DFT results

compound	symmetry	method	elastic modulus C<sub>44</sub> [GPa]	ν (Hill average)
Hf2CS	R3m	PET-OMAD-S (machine-learned potential)	133.7	0.225